Computed values

formula; system; method; remark; result
Rh adatom on O-precovered Rh(211) (7.5 O/nm²); 1.07 nm² cell; optB88-vdW//rev-vdW-DF2; the same calculation in rev-vdW-DF2 missed its lab check on clean surfaces; "formation energy with solid elemental Rh as reference 0.64 eV; E_ads − E_ads(clean surface), positive if weaker 0.26 eV"
O-site F dopant in low-density a-InGaZnO4 (5.24 g/cc); at an O site originally bonded to Ga at 1.91 Å, Zn at 1.95 Å, In at 2.17 Å, Fermi level at the conduction band minimum, against ½F2 and ½O2; HSE06; "a learned potential made the glass; not checked against measurements; one site in one model"; "formation energy at charge +1 -0.45 eV; formation energy at charge -1 -0.28 eV"
atomic H adsorbed on Ru(0001) precovered with 1.9 PhEt per nm²; 1.59 nm² cell, PhEt: ethylbenzene; rev-vdW-DF2; this method missed its lab check on clean surfaces; ΔE_form, H2(g) reference -0.54 eV
SiH3 on the (110) surface of molybdenum precovered with 10.7 silicon atoms per nm²; 1.12 nm² cell; optB88-vdW//rev-vdW-DF2; the same calculation in rev-vdW-DF2 missed its lab check on clean surfaces; "E_form using SiH4 gas and H2 gas as references -0.77 eV; E_ads − E_ads(clean surface), positive if weaker 1.18 eV"
Ni(cyclo[C(CHCH3)CHCHCHCH]) adsorbed on Ni/Si-terminated NiSi(111); -; RPBE//rev-vdW-DF2; the same calculation in rev-vdW-DF2 missed its lab check; E_form (ref. Ni(s), CH4(g), H2(g)) 6.96 eV
cyclo-CH2CH2CH2CH2CH_ads at the Ir(111) surface; -; RPBE//rev-vdW-DF2; the same calculation in rev-vdW-DF2 missed its lab check; E_form using CH4 gas and H2 gas as references 5.11 eV
SiCl2SiCl3/TiSi2(021) adsorption system (C49 phase, Si outermost layer, axes ordered a < c < b); -; optB88-vdW//rev-vdW-DF2; the same calculation in rev-vdW-DF2 missed its lab check; formation energy E_f with respect to gaseous HCl, SiH4 and H2 -5.18 eV